Calculated properties

Q: What does r²SCAN give for polar orthorhombic (Pca21) HfO2 with N on 3.12% of the anion sites and F on 3.12% of the anion sites (zero stress, Hf32O60N2F2 supercell, homogeneous switching via Pbcm with O atoms crossing the cation planes) (remark: the same calculation in r2SCAN+rVV10 missed its lab check; real films switch at far lower fields)?
A: The intrinsic Ec from the steepest slope of the path (forward) is 20.3 MV/cm and the ideal coercive field from the steepest point of the switching energy profile, backward is 19.9 MV/cm.

Q: What does GGA-PBEsol give for calcium- and niobium-codoped wurtzite GaN, with 33.3% and 16.7% of cation sites occupied, respectively (fully relaxed, one Ga24Ca16Nb8N48 SQS, uniform switching through the layered hexagonal (P6_3/mmc) structure) (remark: the same calculation in r2SCAN+rVV10 missed its lab check; real films switch at far lower fields)?
A: The intrinsic Ec from the steepest slope of the path (forward) is 13.0 MV/cm and the ideal coercive field from the steepest point of the switching energy profile, backward is 14.4 MV/cm.

Q: What does GGA-PBEsol give for magnesium- and silicon-codoped wurtzite AlN, with 8.33% and 8.33% of cation sites occupied, respectively ((0001) layer under equibiaxial strain of +2%, one Al40Mg4Si4N48 special quasi-random cell, domain-wall-free polarity inversion through the h-BN-like layered structure) (remark: the same calculation in r2SCAN+rVV10 missed its lab check; real films switch at far lower fields)?
A: The intrinsic Ec from the steepest slope of the path (forward) is 26.0 MV/cm and the ideal coercive field from the steepest point of the switching energy profile, backward is 26.0 MV/cm.

Task: estimate the LDA result for Hf0.5Zr0.5O2:Sc (Pca2₁, 12.5% cation-site substitution, 3.12% of O sites vacant for charge balance) (ε = +2% (biaxial), (001) film, Hf14Zr14Sc4O62 SQS supercell, uniform P reversal, spacer and polar layers trading places) (remark: the same calculation in r2SCAN+rVV10 missed its lab check; real films switch at far lower fields).
Answer: intrinsic Ec from the steepest slope of the path (forward) 24.1 MV/cm and ideal coercive field from the steepest point of the switching energy profile, backward 14.0 MV/cm